Simulation summary

DFT (r2SCAN) run on Ca2NiPt3Al4 in P-4m2 finished: colour parameter L* = 84, color coordinate a* = -2, color parameter b* = 3, CIELAB chroma C* = 4
DFT (r2SCAN) run on La2Ni5B4 in C2/m finished: colour parameter L* = 75, color coordinate a* = 2, color parameter b* = 1, CIELAB chroma C* = 2
DFT (r2SCAN) run on La2ScPd3Sn4 in P-4m2 finished: colour parameter L* = 75, color coordinate a* = -3, color parameter b* = 3, CIELAB chroma C* = 4
DFT (r2SCAN) run on Cu3Rh3Se8 in R-3m finished: colour parameter L* = 72, color coordinate a* = 0.00, color parameter b* = -6, CIELAB chroma C* = 6
DFT (r2SCAN) run on TiV5Sn2 in P-4m2 finished: colour parameter L* = 79, color coordinate a* = -2, color parameter b* = 3, CIELAB chroma C* = 3
DFT (r2SCAN) run on Sr3Zn2 in P4/mbm finished: colour parameter L* = 86, color coordinate a* = 1, color parameter b* = 4, CIELAB chroma C* = 4
DFT (r2SCAN) run on Ni6In2N in P4/mmm finished: colour parameter L* = 73, color coordinate a* = 2, color parameter b* = 6, CIELAB chroma C* = 6
DFT (r2SCAN) run on Sr3Ag2Si4 in C2/m finished: colour parameter L* = 68, color coordinate a* = 5, color parameter b* = -3, CIELAB chroma C* = 6
DFT (r2SCAN) run on Sc3Mg in P4/mmm finished: colour parameter L* = 78, color coordinate a* = 1, color parameter b* = 5, CIELAB chroma C* = 5
DFT (r2SCAN) run on Pd3Ga2Al8 in Cmmm finished: colour parameter L* = 84, color coordinate a* = -2, color parameter b* = -1, CIELAB chroma C* = 2
DFT (r2SCAN) run on WCrRh6 in P4/mmm finished: colour parameter L* = 86, color coordinate a* = 0.00, color parameter b* = 2, CIELAB chroma C* = 2
DFT (r2SCAN) run on Pt3Au7 in C2/m finished: colour parameter L* = 82, color coordinate a* = 1, color parameter b* = 4, CIELAB chroma C* = 4
DFT (r2SCAN) run on Ti2VC3 in Immm finished: colour parameter L* = 75, color coordinate a* = 1, color parameter b* = -5, CIELAB chroma C* = 5
DFT (r2SCAN) run on Sc5Mg2Rh2Ga in P4/mbm finished: colour parameter L* = 76, color coordinate a* = 1, color parameter b* = 4, CIELAB chroma C* = 4
DFT (r2SCAN) run on Mg2Zr3Rh3 in P6_3/mcm finished: colour parameter L* = 81, color coordinate a* = 1, color parameter b* = 3, CIELAB chroma C* = 3
DFT (r2SCAN) run on RhPd3Pt4 in I4/mmm finished: colour parameter L* = 90, color coordinate a* = 0.00, color parameter b* = 4, CIELAB chroma C* = 4
DFT (r2SCAN) run on RuAl4 in Cm finished: colour parameter L* = 76, color coordinate a* = 0.00, color parameter b* = -1, CIELAB chroma C* = 1
DFT (r2SCAN) run on anti-ThCr2Si2-type Er2BiO2 finished: colour parameter L* = 73, color coordinate a* = 16, color parameter b* = 49, CIELAB chroma C* = 52
DFT (r2SCAN) run on VMn4Al3 in P4/mmm finished: colour parameter L* = 75, color coordinate a* = 2, color parameter b* = -1, CIELAB chroma C* = 3
DFT (r2SCAN) run on nickeline (NiAs) in P6_3/mmc finished: colour parameter L* = 83, color coordinate a* = -2, color parameter b* = 18, CIELAB chroma C* = 18
DFT (r2SCAN) run on Y5Rh4Sn in P4/mmm finished: colour parameter L* = 73, color coordinate a* = 3, color parameter b* = 5, CIELAB chroma C* = 6
DFT (r2SCAN) run on Nb5Cr4Ru in P4/mmm finished: colour parameter L* = 82, color coordinate a* = -1, color parameter b* = 0.00, CIELAB chroma C* = 1
DFT (r2SCAN) run on VMnSi4 in C2/m finished: colour parameter L* = 73, color coordinate a* = -1, color parameter b* = -2, CIELAB chroma C* = 2
DFT (r2SCAN) run on Ti2MnGe2 in P4/mbm finished: colour parameter L* = 75, color coordinate a* = -1, color parameter b* = 3, CIELAB chroma C* = 3
r2SCAN+rVV10 run on 1T-NiTe2 in P-3m1 finished: colour parameter L* = 87, color coordinate a* = -3, color parameter b* = 10, CIELAB chroma C* = 11
DFT (r2SCAN) run on Y6Ru2Ag in Immm finished: colour parameter L* = 79, color coordinate a* = -1, color parameter b* = 1, CIELAB chroma C* = 1
DFT (r2SCAN) run on Cr in Im-3m finished: colour parameter L* = 76, color coordinate a* = 1, color parameter b* = 0.00, CIELAB chroma C* = 1
DFT (r2SCAN) run on PtCu2Zn6 in P-3m1 finished: colour parameter L* = 84, color coordinate a* = 3, color parameter b* = 0.00, CIELAB chroma C* = 3
DFT (r2SCAN) run on Sc5Rh4Pd in P4/mmm finished: colour parameter L* = 73, color coordinate a* = 7, color parameter b* = 21, CIELAB chroma C* = 23
DFT (r2SCAN) run on V2CrFe in P4/mmm finished: colour parameter L* = 79, color coordinate a* = 0.00, color parameter b* = -1, CIELAB chroma C* = 1
DFT (r2SCAN) run on La2Au3GaGe4 in P-4m2 finished: colour parameter L* = 80, color coordinate a* = 1, color parameter b* = 0.00, CIELAB chroma C* = 1
DFT (r2SCAN) run on Zr2WPt in P4/mmm finished: colour parameter L* = 82, color coordinate a* = -3, color parameter b* = -1, CIELAB chroma C* = 3